Relaxed structures from a DFT study of Cd on Ge's site in Ge (Fd-3m); at the measured lattice

They can include metastable forms, forms that only their symmetry keeps from distorting, and reference structures, such as a clean host or a free molecule. Many lattices were held, and may come from another functional. Learned potentials proposed many of the starting structures, and made any amorphous part.

A supercell with the defect (1 Cd and 215 Ge atoms, net moment 2 μB), relaxed in HSE06:
216
Lattice="-16.9712 0.0001 0 -0.0001 16.9732 0 0 0 -16.9735" pbc="T T T"
Ge -16.267 0.709 -16.266
Ge -10.601 0.713 -16.265
Ge -4.951 0.71 -16.263
Ge -13.441 3.537 -16.263
Ge -7.785 3.53 -16.263
Ge -2.125 3.541 -16.262
Ge -4.975 6.34 -16.263
Ge -16.277 6.376 -16.26
Ge -10.605 6.364 -16.263
Ge -13.44 9.199 -16.27
Ge -7.774 9.19 -16.262
Ge -10.605 12.02 -16.265
Ge -4.94 12.01 -16.261
Ge -7.777 14.846 -16.263
Ge -2.117 14.847 -16.27
Ge -13.409 14.879 -16.267
Ge -2.162 9.153 -16.225
Ge -16.186 12.102 -16.231
Ge -12.023 2.123 -14.851
Ge -0.709 2.126 -14.853
Ge -14.855 4.956 -14.854
Ge -12.023 7.783 -14.854
Ge -9.189 10.607 -14.853
Ge -12.021 13.438 -14.855
Ge -6.359 13.432 -14.854
Ge -14.85 16.266 -14.855
Ge -9.192 16.265 -14.852
Ge -3.533 16.264 -14.854
Ge -6.367 2.12 -14.847
Ge -9.194 4.947 -14.847
Ge -3.541 4.95 -14.846
Ge -6.365 7.774 -14.846
Ge -0.747 7.758 -14.828
Ge -14.847 10.613 -14.845
Ge -3.558 10.568 -14.828
Ge -0.704 13.44 -14.844
Ge -13.436 0.709 -13.436
Ge -7.779 0.702 -13.435
Ge -2.124 0.71 -13.436
Ge -16.269 3.54 -13.435
Ge -10.612 3.536 -13.435
Ge -4.954 3.531 -13.433
Ge -2.125 6.339 -13.411
Ge -13.442 6.368 -13.44
Ge -7.784 6.361 -13.434
Ge -16.275 9.19 -13.446
Ge -10.605 9.191 -13.436
Ge -4.976 9.19 -13.411
Ge -13.426 12.026 -13.426
Ge -7.775 12.017 -13.435
Ge -2.126 12.011 -13.446
Ge -4.947 14.845 -13.44
Ge -16.261 14.862 -13.426
Ge -10.605 14.851 -13.436
Ge -14.852 2.126 -12.027
Ge -9.193 2.121 -12.024
Ge -3.541 2.12 -12.02
Ge -0.711 4.936 -12.008
Ge -12.026 4.954 -12.026
Ge -6.364 4.95 -12.023
Ge -14.855 7.782 -12.028
Ge -9.194 7.774 -12.02
Ge -3.541 7.774 -12.022
Ge -12.014 10.603 -12.017
Ge -6.379 10.605 -12.008
Ge -0.709 10.606 -12.028
Ge -14.852 13.435 -12.02
Ge -9.188 13.435 -12.027
Ge -3.533 13.432 -12.027
Ge -12.022 16.265 -12.026
Ge -6.361 16.261 -12.026
Ge -0.712 16.274 -12.017
Ge -16.261 0.713 -10.604
Ge -10.607 0.707 -10.608
Ge -4.952 0.702 -10.608
Ge -13.436 3.538 -10.61
Ge -7.779 3.535 -10.608
Ge -2.125 3.529 -10.601
Ge -16.269 6.363 -10.612
Ge -10.612 6.363 -10.608
Ge -4.954 6.361 -10.603
Ge -13.441 9.191 -10.61
Ge -7.785 9.19 -10.602
Ge -2.126 9.19 -10.613
Ge -16.27 12.017 -10.608
Ge -10.601 12.026 -10.604
Ge -4.952 12.018 -10.612
Ge -2.125 14.846 -10.61
Ge -13.433 14.854 -10.608
Ge -7.777 14.851 -10.61
Ge -12.023 2.123 -9.195
Ge -6.364 2.121 -9.194
Ge -0.715 2.123 -9.194
Ge -3.541 4.947 -9.193
Ge -14.852 4.954 -9.199
Ge -9.193 4.951 -9.194
Ge -12.022 7.779 -9.195
Ge -6.368 7.774 -9.193
Ge -0.709 7.78 -9.198
Ge -14.848 10.61 -9.195
Ge -9.192 10.601 -9.194
Ge -3.535 10.607 -9.198
Ge -12.018 13.44 -9.197
Ge -6.361 13.435 -9.199
Ge -0.706 13.439 -9.195
Ge -14.848 16.269 -9.197
Ge -9.192 16.265 -9.195
Ge -3.536 16.265 -9.195
Ge -13.433 0.706 -7.778
Ge -7.779 0.707 -7.779
Ge -2.123 0.713 -7.785
Ge -16.261 3.532 -7.785
Ge -10.607 3.536 -7.779
Ge -4.952 3.536 -7.774
Ge -13.435 6.363 -7.783
Ge -7.779 6.362 -7.774
Ge -2.125 6.363 -7.782
Ge -16.267 9.193 -7.782
Ge -10.601 9.192 -7.785
Ge -4.952 9.191 -7.782
Ge -13.433 12.025 -7.784
Ge -7.783 12.026 -7.785
Ge -2.123 12.02 -7.782
Ge -16.262 14.855 -7.784
Ge -10.608 14.854 -7.778
Ge -4.952 14.851 -7.783
Ge -14.847 2.125 -6.367
Ge -9.191 2.123 -6.363
Ge -3.536 2.123 -6.364
Ge -0.712 4.945 -6.373
Ge -12.021 4.954 -6.365
Ge -6.361 4.954 -6.36
Ge -14.848 7.782 -6.368
Ge -9.191 7.779 -6.364
Ge -3.533 7.782 -6.364
Ge -12.004 10.614 -6.382
Ge -6.37 10.603 -6.373
Ge -0.703 10.612 -6.365
Ge -14.847 13.441 -6.372
Ge -9.19 13.44 -6.367
Ge -3.533 13.438 -6.367
Ge -12.021 16.266 -6.364
Ge -6.361 16.266 -6.364
Ge -0.702 16.283 -6.382
Ge -16.262 0.712 -4.953
Ge -10.608 0.707 -4.952
Ge -13.433 3.535 -4.953
Ge -16.261 6.354 -4.961
Ge -13.407 9.194 -4.98
Ge -16.26 12.027 -4.955
Ge -10.602 12.025 -4.953
Ge -4.961 12.027 -4.961
Ge -7.779 14.854 -4.952
Ge -2.121 14.88 -4.979
Ge -4.952 0.71 -4.95
Ge -7.777 3.538 -4.949
Ge -2.125 3.538 -4.945
Ge -10.604 6.363 -4.95
Ge -4.947 6.368 -4.944
Ge -7.777 9.191 -4.945
Ge -2.117 9.198 -4.947
Ge -13.437 14.851 -4.95
Ge -14.816 10.605 -3.571
Ge -0.711 13.47 -3.57
Ge -12.018 2.125 -3.538
Ge -6.36 2.126 -3.533
Ge -0.706 2.123 -3.537
Ge -14.853 4.947 -3.534
Ge -9.188 4.954 -3.533
Ge -3.534 4.955 -3.531
Ge -12.02 7.783 -3.537
Ge -6.359 7.781 -3.531
Ge -0.703 7.773 -3.54
Ge -9.192 10.609 -3.537
Ge -3.542 10.612 -3.541
Ge -12.015 13.44 -3.539
Ge -6.367 13.434 -3.534
Ge -14.846 16.273 -3.539
Ge -9.19 16.269 -3.537
Ge -3.533 16.267 -3.538
Ge -16.184 9.161 -2.203
Ge -2.156 12.102 -2.202
Ge -13.433 0.712 -2.123
Ge -7.783 0.713 -2.124
Ge -2.123 0.709 -2.119
Ge -16.27 3.536 -2.116
Ge -10.601 3.532 -2.124
Ge -4.952 3.54 -2.116
Ge -13.427 6.354 -2.125
Ge -7.775 6.363 -2.116
Ge -2.126 6.376 -2.11
Ge -10.605 9.193 -2.119
Ge -4.94 9.19 -2.11
Ge -13.433 12.027 -2.127
Ge -7.779 12.017 -2.116
Ge -16.26 14.854 -2.127
Ge -10.603 14.854 -2.123
Ge -4.961 14.861 -2.125
Ge -14.849 2.123 -0.708
Ge -9.192 2.123 -0.699
Ge -3.535 2.126 -0.705
Ge -12.014 4.945 -0.702
Ge -6.378 4.937 -0.703
Ge -0.709 4.958 -0.705
Ge -14.847 7.773 -0.711
Ge -9.189 7.781 -0.705
Ge -3.558 7.758 -0.668
Ge -12.023 10.613 -0.711
Ge -6.358 10.606 -0.705
Cd -0.715 10.599 -0.698
Ge -9.192 13.438 -0.708
Ge -3.543 13.44 -0.711
Ge -14.819 13.468 -0.704
Ge -12.005 16.282 -0.713
Ge -6.37 16.274 -0.702
Ge -0.703 16.264 -0.712
